Relaxed structures from a DFT study of these cases:
- an O vacancy with added N near the interface of monoclinic HfO2(001) on amorphous SiO2
- an O vacancy near the interface of monoclinic HfO2(001) on amorphous SiO2

They can include metastable forms and reference structures, such as a clean host or a free molecule. Learned potentials proposed many of the starting structures, and made any amorphous part.

A periodic cell (Hf50NO177Si39, charge +1), relaxed in r2SCAN:
267
Lattice="11.4649 0 0 0.1224 11.5557 0 0 0 26.6217" pbc="T T T"
O 7.935 8.788 0.004
O 10.552 1.842 0.069
O 0.528 4.092 0.111
O 3.492 11.309 0.081
O 1.242 6.728 0.22
O 2.93 8.619 0.159
O 6.168 4.283 0.326
O 2.787 2.267 0.505
O 9.665 5.316 0.51
O 0.627 9.311 0.486
O 7.485 0.202 0.616
Hf 5.705 11.409 0.649
Hf 10.065 9.025 0.936
Hf 0.801 2.239 1.234
Hf 7.806 4.479 1.248
Hf 3.36 6.743 1.252
Hf 9.162 0.772 1.369
Hf 4.744 3.202 1.366
Hf 2.4 10.122 1.548
Hf 0.11 5.578 1.597
Hf 6.937 8.025 1.608
O 3.455 4.763 1.705
O 1.187 0.314 1.769
O 8.327 2.654 1.757
O 5.828 9.663 1.807
O 10.64 7.376 2.006
N 5.353 6.73 2.131
O 5.476 1.42 2.341
O 7.852 6.175 2.447
O 10.136 10.654 2.381
O 0.889 3.77 2.574
O 3.233 8.419 2.624
O 10.806 1.734 2.725
O 8.546 8.666 2.685
O 6.322 3.95 2.79
O 1.75 6.298 2.776
O 3.863 10.985 2.768
O 3.576 2.849 3.238
O 10.344 5.12 3.234
O 8.153 0.531 3.252
O 5.748 7.559 3.346
O 1.224 9.752 3.273
Hf 0.205 0.006 3.662
Hf 7.144 2.245 3.671
Hf 2.596 4.566 3.715
Hf 9.475 6.951 3.72
Hf 4.78 9.427 3.738
Hf 3.971 1.068 4.041
Hf 6.263 5.62 4.066
Hf 8.66 10.296 4.094
Hf 10.845 3.333 4.168
Hf 1.743 7.96 4.172
O 1.931 0.795 4.398
O 6.631 9.96 4.426
O 8.84 3.031 4.474
O 4.292 5.357 4.455
O 11.22 7.545 4.564
O 5.868 1.301 5.021
O 10.53 10.549 5.037
O 1.299 3.623 5.111
O 8.189 5.912 5.071
O 3.643 8.279 5.153
O 11.14 1.464 5.33
O 6.573 3.789 5.349
O 8.933 8.376 5.341
O 4.363 10.749 5.342
O 2.052 6.082 5.399
O 3.588 2.052 5.901
O 10.48 4.378 5.949
O 5.928 6.65 5.929
O 1.342 8.979 5.932
O 8.257 11.291 5.893
Hf 1.581 1.731 6.297
Hf 8.454 4.056 6.326
Hf 6.266 10.949 6.3
Hf 3.924 6.355 6.361
Hf 10.821 8.611 6.351
Hf 9.886 0.412 6.71
Hf 5.314 2.753 6.715
Hf 0.762 5.061 6.794
Hf 7.662 7.327 6.755
Hf 3.098 9.652 6.762
O 2.132 11.444 7.035
O 8.944 2.227 7.102
O 4.378 4.548 7.131
O 6.71 9.122 7.087
O 11.307 6.853 7.225
O 6.193 1.034 7.639
O 10.866 10.269 7.635
O 1.644 3.342 7.707
O 8.554 5.648 7.734
O 3.99 7.943 7.754
O 0.081 1.282 7.937
O 4.771 10.507 7.922
O 7.001 3.617 7.973
O 2.431 5.907 8.028
O 9.332 8.186 8.007
O 8.8 0.068 8.496
O 4.273 2.433 8.53
O 1.998 9.296 8.505
O 11.142 4.703 8.609
O 6.626 7.009 8.628
Hf 7.899 1.867 8.896
Hf 5.654 8.797 8.938
Hf 1.072 11.11 8.88
Hf 3.313 4.209 8.975
Hf 10.214 6.512 9.063
Hf 4.686 0.595 9.283
Hf 0.149 2.89 9.372
Hf 7.085 5.198 9.426
Hf 9.365 9.817 9.353
Hf 2.482 7.545 9.456
O 2.691 0.252 9.656
O 7.378 9.511 9.718
O 9.623 2.431 9.848
O 5.084 4.882 9.854
O 0.514 7.094 9.909
O 6.578 0.835 10.236
O 11.248 10.121 10.193
O 2.017 3.174 10.297
O 8.955 5.368 10.371
O 4.424 7.728 10.378
O 0.447 0.988 10.536
O 7.319 3.287 10.519
O 5.123 10.227 10.5
O 2.821 5.602 10.627
O 9.674 7.918 10.706
O 4.304 1.61 11.063
O 2.102 8.833 11.099
O 8.954 10.955 11.114
O 11.241 3.858 11.247
Hf 2.298 1.206 11.532
O 6.709 6.116 11.496
Hf 9.202 3.621 11.583
Hf 4.701 5.911 11.629
Hf 7.046 10.458 11.595
Hf 0.102 8.247 11.704
Hf 6.119 2.189 11.787
Hf 10.736 11.532 11.826
Hf 3.847 9.461 11.897
Hf 1.546 4.585 12.031
O 3.014 11.137 12.341
Hf 8.396 7.031 12.383
O 7.518 8.763 12.368
O 4.997 3.847 12.476
O 1.452 6.873 12.563
O 10.979 9.828 12.698
O 9.628 1.656 12.779
O 2.53 2.883 12.845
O 7.202 0.665 12.865
O 7.597 3.07 13.035
O 4.003 7.7 12.988
O 0.685 0.652 13.132
O 9.339 4.938 13.076
O 5.45 10.504 13.072
O 10.469 7.07 13.153
O 3.275 5.385 13.261
Si 3.99 3.096 13.543
O 4.764 1.586 13.604
Si 8.24 1.703 13.638
O 0.46 4.773 13.644
Si 2.707 6.879 13.583
Si 10.576 5.585 13.927
Si 5.024 0.035 14.24
O 1.591 9.818 14.245
O 8.053 6.932 14.354
Si 0.829 11.287 14.456
O 3.896 3.539 15.047
O 10.785 11.029 15.046
O 2.294 7.397 15.06
O 3.926 10.995 15.073
O 8.197 1.675 15.259
O 6.135 0.24 15.381
O 10.402 5.41 15.525
Si 1.586 8.788 15.516
O 8.931 9.129 15.533
O 1.532 0.416 15.692
Si 8.2 7.679 15.762
O 11.494 8.618 15.892
Si 10.336 9.768 15.981
Si 6.888 1.381 16.228
Si 2.896 11.107 16.299
O 5.992 2.732 16.426
O 6.741 7.872 16.406
Si 4.604 3.585 16.486
O 2.401 9.593 16.678
O 4.793 5.156 16.799
O 9.006 6.91 16.972
Si 10.239 5.872 17.063
O 3.512 2.965 17.491
O 10.255 10.293 17.491
O 3.425 0.308 17.554
O 0.12 6.608 17.581
O 4.54 7.724 17.629
O 7.222 0.779 17.689
Si 6.046 8.34 17.77
Si 4.176 6.163 17.916
O 6.282 9.928 17.854
O 2.593 5.99 18.06
O 10.012 4.678 18.179
Si 3.074 1.682 18.351
O 1.498 1.678 18.674
Si 7.036 11.083 18.703
Si 1.195 6.37 18.755
Si 10.07 10.555 19.059
O 6.603 7.735 19.186
O 4.907 5.714 19.289
O 8.469 10.653 19.347
O 10.738 0.349 19.444
Si 10.711 4.365 19.64
O 1.365 7.702 19.64
O 3.977 1.739 19.672
O 0.655 5.165 19.689
Si 0.381 1.451 19.829
O 10.763 9.359 19.917
O 5.977 11.412 19.877
O 11.013 2.82 19.956
Si 6.097 6.476 20.062
O 7.345 5.494 20.3
O 1.832 10.129 20.445
Si 0.75 8.91 20.49
Si 4.828 0.81 20.671
O 9.78 4.853 20.874
O 1.185 1.004 21.191
O 3.694 0.007 21.544
O 5.815 1.766 21.507
Si 8.324 5.044 21.501
O 5.458 6.857 21.518
Si 2.214 11.249 21.568
O 5.143 4.233 22.029
O 7.71 3.655 22.126
O 0.588 8.479 22.055
Si 6.215 3.055 22.363
Si 5.052 5.744 22.619
O 8.369 6.236 22.631
O 1.76 10.617 23.018
O 3.647 5.976 23.336
Si 0.808 9.334 23.405
O 6.115 5.797 23.842
O 6.076 2.52 23.899
Si 7.469 6.636 23.923
O 10.843 9.816 23.974
O 7.132 8.198 24.16
O 10.186 0.736 24.302
O 11.483 2.991 24.419
O 8.332 10.443 24.449
O 3.575 1.458 24.601
O 1.848 4.903 24.634
O 1.419 8.407 24.595
Si 3.396 5.303 24.8
O 10.755 5.461 24.754
Si 9.86 10.797 24.769
Si 4.849 2.456 24.919
O 4.2 3.916 25.065
Si 0.44 4.394 25.117
Si 11.186 1.615 25.177
Si 7.297 9.443 25.197
O 8.203 6.097 25.27
O 1.169 0.97 25.644
Si 9.74 6.218 25.748
O 5.973 10.218 25.655
Si 2.784 1.071 25.964
O 3.807 6.271 26
O 10.22 7.72 25.99
Si 1.454 8.212 26.189
O 5.29 1.848 26.38
O 9.995 10.776 26.396

A periodic cell (Hf50NO177Si39, charge +2, net moment 1 μB), relaxed in r2SCAN:
267
Lattice="11.4649 0 0 0.1224 11.5557 0 0 0 26.6217" pbc="T T T"
O 10.506 1.841 0.099
O 0.536 4.096 0.065
O 2.877 8.64 0.102
O 7.941 8.83 0.089
O 3.461 11.328 0.094
O 1.173 6.76 0.215
O 6.118 4.259 0.323
O 2.796 2.295 0.52
O 9.64 5.305 0.517
O 0.592 9.332 0.493
O 7.458 0.221 0.641
Hf 5.684 11.404 0.656
N 5.378 6.889 0.798
Hf 10.03 9.028 0.953
Hf 3.222 6.716 1.074
Hf 0.788 2.226 1.217
Hf 7.763 4.493 1.234
Hf 9.137 0.78 1.39
Hf 4.728 3.178 1.387
Hf 2.414 10.106 1.546
Hf 0.068 5.555 1.586
Hf 6.925 8.04 1.71
O 1.197 0.307 1.779
O 8.292 2.676 1.782
O 3.587 4.854 1.774
O 5.832 9.68 1.848
O 10.628 7.354 2.011
O 5.469 1.431 2.364
O 10.138 10.677 2.402
O 7.762 6.16 2.461
O 0.898 3.771 2.552
O 3.272 8.334 2.572
O 10.815 1.735 2.733
O 8.617 8.667 2.722
O 6.298 4.007 2.819
O 1.706 6.271 2.763
O 3.867 10.938 2.785
O 3.544 2.831 3.244
O 10.319 5.103 3.234
O 8.155 0.553 3.285
O 1.252 9.725 3.28
O 5.853 7.536 3.417
Hf 7.141 2.276 3.678
Hf 2.611 4.58 3.712
Hf 9.501 6.956 3.726
Hf 4.828 9.325 3.742
Hf 0.337 11.546 3.655
Hf 3.977 1.031 4.034
Hf 1.766 7.928 4.149
Hf 8.675 10.309 4.106
Hf 10.856 3.322 4.161
Hf 6.315 5.66 4.165
O 1.94 0.767 4.412
O 6.654 9.998 4.435
O 8.85 3.029 4.496
O 4.316 5.37 4.468
O 11.234 7.533 4.573
O 5.87 1.292 5.033
O 1.307 3.605 5.107
O 8.216 5.913 5.112
O 10.555 10.532 5.056
O 3.648 8.231 5.158
O 11.147 1.453 5.333
O 6.595 3.766 5.38
O 2.054 6.052 5.398
O 8.949 8.368 5.364
O 4.373 10.695 5.355
O 3.599 2.012 5.917
O 8.278 11.278 5.926
O 10.494 4.367 5.961
O 5.95 6.588 6.03
O 1.37 8.935 5.958
Hf 1.595 1.711 6.287
Hf 8.474 4.04 6.345
Hf 6.277 10.938 6.295
Hf 3.927 6.334 6.364
Hf 10.842 8.603 6.352
Hf 9.905 0.404 6.714
Hf 5.327 2.724 6.712
Hf 0.765 5.04 6.788
Hf 7.697 7.329 6.785
Hf 3.119 9.634 6.761
O 2.124 11.409 7.042
O 8.969 2.223 7.125
O 4.361 4.51 7.128
O 6.701 9.099 7.09
O 11.315 6.836 7.238
O 6.212 1.021 7.655
O 1.654 3.332 7.711
O 10.887 10.257 7.659
O 8.569 5.635 7.768
O 3.999 7.923 7.769
O 0.096 1.276 7.944
O 4.779 10.497 7.939
O 7.011 3.608 7.992
O 2.44 5.894 8.036
O 9.347 8.182 8.014
O 8.835 0.077 8.515
O 4.296 2.415 8.548
O 11.161 4.691 8.64
O 2.043 9.288 8.594
O 6.661 7.018 8.686
Hf 7.913 1.861 8.905
Hf 5.667 8.787 8.943
Hf 1.081 11.102 8.881
Hf 3.326 4.173 8.958
Hf 10.227 6.503 9.069
Hf 4.706 0.579 9.287
Hf 9.379 9.819 9.347
Hf 0.155 2.867 9.371
Hf 7.098 5.186 9.435
Hf 2.482 7.487 9.436
O 2.705 0.253 9.647
O 7.389 9.555 9.693
O 9.635 2.427 9.877
O 5.076 4.887 9.86
O 0.509 7.107 9.932
O 11.274 10.091 10.228
O 6.591 0.835 10.254
O 2.043 3.119 10.292
O 8.966 5.372 10.403
O 4.399 7.72 10.417
O 0.458 0.965 10.532
O 7.328 3.287 10.534
O 5.149 10.212 10.517
O 2.79 5.571 10.639
O 9.636 7.942 10.694
O 4.32 1.572 11.094
O 8.972 10.966 11.114
O 2.097 8.756 11.194
O 11.278 3.791 11.296
Hf 2.314 1.158 11.526
O 6.702 6.083 11.522
Hf 9.218 3.627 11.604
Hf 4.706 5.898 11.64
Hf 7.075 10.483 11.582
Hf 11.473 8.345 11.694
Hf 10.609 0.032 11.848
Hf 6.131 2.197 11.798
Hf 1.611 4.487 11.987
Hf 3.964 9.436 11.957
O 7.465 8.751 12.329
O 2.991 11.046 12.286
Hf 8.371 7.036 12.371
O 4.968 3.833 12.501
O 1.533 7.214 12.59
O 10.932 9.892 12.74
O 9.636 1.671 12.818
O 7.212 0.683 12.878
O 2.533 2.838 12.866
O 7.609 3.091 13.047
O 0.718 0.66 13.132
O 9.419 4.944 13.083
O 10.45 7.149 13.131
O 4.111 7.693 13.069
O 5.466 10.505 13.088
O 3.219 5.436 13.224
O 0.588 5.083 13.548
O 4.769 1.557 13.635
Si 3.994 3.043 13.572
Si 2.771 6.94 13.645
Si 8.24 1.724 13.669
Si 10.609 5.681 13.913
Si 5.051 0.018 14.282
O 8.066 6.93 14.335
O 1.592 9.839 14.274
Si 0.847 11.314 14.477
O 3.865 3.544 15.051
O 2.319 7.426 15.114
O 3.944 10.965 15.089
O 10.807 11.073 15.076
O 8.194 1.696 15.285
O 6.166 0.228 15.405
O 10.48 5.43 15.501
O 8.947 9.142 15.473
Si 1.585 8.819 15.553
O 1.575 0.46 15.683
Si 8.222 7.694 15.74
O 11.491 8.646 15.91
Si 10.328 9.797 15.979
Si 6.886 1.394 16.258
Si 2.914 11.133 16.318
O 5.973 2.737 16.405
O 6.769 7.884 16.391
Si 4.594 3.605 16.489
O 2.39 9.633 16.713
O 4.788 5.181 16.758
O 9.051 6.926 16.927
Si 10.284 5.892 17.049
O 3.519 2.999 17.516
O 10.178 10.311 17.482
O 3.462 0.349 17.55
O 0.165 6.622 17.564
O 4.572 7.737 17.625
O 7.2 0.808 17.724
Si 6.082 8.343 17.767
Si 4.203 6.176 17.908
O 6.32 9.93 17.851
O 2.624 6.007 18.077
O 10.033 4.712 18.171
Si 3.087 1.708 18.371
O 1.509 1.685 18.672
Si 7.026 11.095 18.728
Si 1.221 6.389 18.76
Si 10.052 10.581 19.058
O 4.963 5.695 19.249
O 6.651 7.72 19.168
O 10.742 0.369 19.417
O 8.46 10.693 19.385
Si 10.721 4.393 19.643
O 1.375 7.729 19.63
O 3.982 1.755 19.695
O 0.668 5.189 19.69
Si 0.379 1.471 19.82
O 11.014 2.841 19.933
O 10.758 9.374 19.884
O 5.934 11.387 19.879
Si 6.138 6.459 20.043
O 7.377 5.474 20.302
O 1.818 10.154 20.445
Si 0.74 8.932 20.473
Si 4.816 0.804 20.691
O 9.801 4.874 20.888
O 1.167 1.029 21.19
O 5.839 1.73 21.519
Si 8.338 5.029 21.519
O 5.474 6.841 21.486
O 3.668 0.024 21.567
Si 2.187 11.27 21.575
O 5.205 4.209 21.999
O 0.548 8.497 22.031
O 7.75 3.621 22.13
Si 6.253 3.023 22.363
Si 5.044 5.72 22.57
O 8.326 6.206 22.667
O 1.698 10.639 23.018
O 3.576 5.882 23.175
Si 0.748 9.349 23.383
O 6.09 2.498 23.904
O 6.032 5.829 23.853
Si 7.419 6.611 23.957
O 10.779 9.8 23.969
O 7.129 8.174 24.233
O 10.145 0.706 24.322
O 11.274 2.991 24.414
O 1.748 4.705 24.409
O 8.28 10.436 24.494
O 3.565 1.436 24.6
Si 3.262 5.194 24.612
O 1.352 8.412 24.568
O 10.734 5.505 24.757
Si 9.813 10.775 24.79
Si 4.842 2.441 24.899
O 4.17 3.896 24.97
Si 0.357 4.365 25.065
Si 11.109 1.616 25.195
O 8.159 6.043 25.295
Si 7.278 9.42 25.264
O 1.14 1.072 25.679
O 5.942 10.193 25.704
O 3.481 6.199 25.816
Si 9.696 6.22 25.756
Si 2.773 1.097 25.971
O 10.168 7.724 26.007
Si 1.382 8.248 26.158
O 5.266 1.848 26.379
O 9.97 10.775 26.418

A periodic cell (Hf50NO177Si39, charge +3, net moment 2 μB), relaxed in r2SCAN:
267
Lattice="11.4649 0 0 0.1224 11.5557 0 0 0 26.6217" pbc="T T T"
O 7.985 8.815 0.038
O 10.556 1.866 0.111
O 0.57 4.119 0.144
O 2.88 8.688 0.138
O 3.524 11.405 0.119
N 6.694 5.296 0.243
O 6.25 6.455 0.299
O 1.242 6.79 0.272
O 9.71 5.385 0.353
O 0.6 9.36 0.535
O 2.816 2.341 0.599
O 7.465 0.168 0.696
Hf 5.702 11.355 0.665
Hf 10.03 9.041 0.954
Hf 3.128 6.78 1.201
Hf 0.782 2.239 1.281
Hf 9.168 0.742 1.386
Hf 4.607 3.12 1.58
Hf 8.32 4.541 1.602
Hf 0.064 5.568 1.596
Hf 2.403 10.144 1.572
O 8.32 2.613 1.747
Hf 6.931 7.996 1.66
O 1.206 0.33 1.795
O 3.694 4.936 1.848
O 5.788 9.605 1.781
O 10.575 7.335 2.035
O 10.13 10.644 2.412
O 5.41 1.395 2.463
O 0.825 3.815 2.625
O 7.754 6.221 2.584
O 3.207 8.341 2.589
O 10.8 1.711 2.738
O 6.33 3.985 2.67
O 8.538 8.666 2.697
O 1.673 6.252 2.778
O 3.871 10.896 2.814
O 9.999 4.922 2.934
O 3.448 2.797 3.243
O 5.663 7.421 3.192
O 8.146 0.545 3.288
O 1.222 9.729 3.277
Hf 7.091 2.232 3.69
Hf 4.817 9.282 3.746
Hf 0.314 11.532 3.693
Hf 2.559 4.591 3.798
Hf 9.429 6.996 3.781
Hf 3.951 0.97 4.117
Hf 8.641 10.313 4.13
Hf 10.82 3.266 4.216
Hf 6.255 5.643 4.177
Hf 1.721 7.948 4.195
O 1.911 0.74 4.439
O 6.628 9.926 4.423
O 8.803 3.019 4.47
O 4.29 5.283 4.516
O 11.208 7.437 4.584
O 5.857 1.282 5.063
O 1.282 3.599 5.139
O 8.181 5.911 5.118
O 10.528 10.539 5.06
O 3.617 8.231 5.15
O 11.114 1.474 5.334
O 6.558 3.771 5.335
O 8.935 8.371 5.342
O 2.042 6.051 5.397
O 4.368 10.694 5.352
O 3.571 2.027 5.914
O 10.451 4.439 5.871
O 5.908 6.656 5.944
O 1.32 8.957 5.923
O 8.242 11.27 5.916
Hf 1.571 1.704 6.342
Hf 6.248 10.922 6.336
Hf 8.434 4.036 6.358
Hf 3.895 6.325 6.412
Hf 10.812 8.589 6.392
Hf 9.87 0.39 6.759
Hf 5.301 2.727 6.758
Hf 0.735 5.039 6.838
Hf 7.658 7.319 6.824
Hf 3.088 9.626 6.789
O 8.955 2.225 7.115
O 6.701 9.103 7.103
O 2.128 11.415 7.051
O 4.381 4.53 7.161
O 11.311 6.845 7.257
O 6.178 1.002 7.664
O 1.623 3.317 7.724
O 10.851 10.234 7.655
O 8.538 5.617 7.758
O 3.978 7.919 7.764
O 0.072 1.247 7.946
O 4.751 10.478 7.939
O 6.983 3.587 7.977
O 2.413 5.877 8.034
O 9.313 8.159 8.011
O 8.792 0.054 8.512
O 4.249 2.406 8.537
O 1.975 9.263 8.507
O 11.101 4.666 8.591
O 6.613 6.99 8.642
Hf 7.886 1.85 8.932
Hf 1.066 11.083 8.916
Hf 3.304 4.187 9.014
Hf 5.636 8.782 8.979
Hf 10.199 6.493 9.103
Hf 4.67 0.573 9.321
Hf 0.132 2.865 9.408
Hf 9.352 9.791 9.399
Hf 7.067 5.178 9.473
Hf 2.467 7.525 9.5
O 2.676 0.231 9.674
O 7.361 9.504 9.727
O 9.609 2.407 9.866
O 5.068 4.852 9.877
O 0.505 7.045 9.942
O 11.243 10.108 10.214
O 6.568 0.826 10.259
O 2.004 3.161 10.311
O 8.947 5.354 10.39
O 4.417 7.714 10.391
O 7.31 3.273 10.537
O 5.109 10.217 10.524
O 0.432 0.974 10.552
O 2.815 5.593 10.648
O 9.665 7.92 10.693
O 4.288 1.604 11.073
O 2.096 8.812 11.111
O 8.944 10.939 11.13
O 11.227 3.845 11.252
O 6.693 6.088 11.494
Hf 2.281 1.195 11.565
Hf 9.19 3.596 11.619
Hf 7.032 10.453 11.627
Hf 4.683 5.887 11.672
Hf 0.09 8.232 11.732
Hf 6.102 2.175 11.824
Hf 3.845 9.447 11.933
Hf 10.726 11.52 11.862
Hf 1.532 4.576 12.064
O 3.003 11.12 12.345
Hf 8.367 7.01 12.411
O 7.493 8.745 12.362
O 4.981 3.84 12.504
O 1.44 6.865 12.6
O 10.962 9.808 12.714
O 9.615 1.649 12.797
O 7.197 0.652 12.886
O 2.518 2.873 12.862
O 4.003 7.663 12.992
O 0.684 0.644 13.144
O 7.584 3.055 13.054
O 9.317 4.926 13.091
O 10.44 7.056 13.14
O 5.437 10.498 13.098
O 3.252 5.365 13.292
O 4.756 1.577 13.608
Si 3.973 3.084 13.576
Si 2.7 6.867 13.618
Si 8.23 1.692 13.671
O 0.429 4.754 13.65
Si 10.556 5.582 13.937
Si 5.017 0.032 14.274
O 7.994 6.911 14.35
O 1.597 9.829 14.26
Si 0.831 11.295 14.487
O 10.779 11.023 15.046
O 3.866 3.501 15.083
O 2.312 7.416 15.084
O 3.912 11.005 15.098
O 8.194 1.671 15.286
O 6.129 0.252 15.404
O 10.396 5.456 15.527
Si 1.593 8.804 15.54
O 8.941 9.088 15.483
O 1.526 0.435 15.715
Si 8.15 7.678 15.755
O 11.499 8.616 15.888
Si 10.325 9.748 15.968
Si 6.879 1.394 16.261
Si 2.89 11.133 16.335
O 5.997 2.757 16.433
O 6.694 7.951 16.368
Si 4.604 3.604 16.51
O 2.387 9.62 16.707
O 4.762 5.19 16.768
O 8.904 6.871 16.966
Si 10.175 5.881 17.069
O 10.197 10.262 17.475
O 3.435 0.341 17.578
O 3.544 3 17.554
O 11.462 6.675 17.641
O 4.493 7.752 17.592
O 7.195 0.788 17.721
Si 6.002 8.354 17.758
O 2.501 6.043 17.942
Si 4.093 6.197 17.861
O 6.245 9.936 17.915
O 9.991 4.63 18.119
Si 3.094 1.709 18.395
O 1.515 1.706 18.695
Si 1.14 6.378 18.735
Si 7.022 11.091 18.742
Si 10.056 10.546 19.044
O 6.558 7.673 19.139
O 4.75 5.736 19.268
O 10.757 0.329 19.396
O 8.464 10.661 19.365
Si 10.691 4.335 19.58
O 0.641 5.126 19.632
O 3.991 1.751 19.725
O 1.354 7.668 19.675
Si 0.371 1.446 19.814
O 10.976 2.798 19.945
O 10.754 9.349 19.899
O 5.993 11.44 19.939
Si 6.011 6.419 19.995
O 7.21 5.356 20.169
Si 0.732 8.899 20.484
O 1.824 10.109 20.459
Si 4.824 0.813 20.729
O 9.725 4.864 20.77
O 1.157 0.995 21.188
Si 8.257 5.045 21.356
O 5.437 6.812 21.481
O 3.671 0.003 21.576
O 5.785 1.737 21.641
Si 2.193 11.248 21.562
O 7.715 3.686 22.115
O 5.144 4.204 22.14
O 0.539 8.49 22.059
Si 6.25 3.048 22.422
O 8.272 6.356 22.353
Si 5.083 5.747 22.633
O 1.72 10.641 23.028
O 3.687 5.951 23.392
Si 0.768 9.36 23.387
Si 7.537 6.738 23.739
O 6.177 5.894 23.829
O 6.201 2.573 24.001
O 10.809 9.829 23.997
O 7.195 8.275 24.118
O 10.222 0.758 24.339
O 11.387 3.06 24.454
O 8.319 10.531 24.514
O 1.382 8.435 24.589
O 3.706 1.628 24.739
O 2.055 4.575 24.7
O 11.077 5.624 24.748
Si 3.494 5.277 24.846
Si 9.862 10.832 24.796
O 8.472 6.177 24.923
Si 5.021 2.564 25.068
Si 0.552 4.385 25.128
Si 11.181 1.672 25.206
Si 7.328 9.458 25.215
O 4.501 4.072 25.328
Si 9.894 6.315 25.591
O 1.213 1.125 25.692
O 5.981 10.204 25.689
Si 2.827 1.181 26.015
O 3.689 6.34 26.01
O 10.347 7.793 25.99
Si 1.383 8.297 26.174
O 9.997 10.81 26.435
O 5.445 2.019 26.565
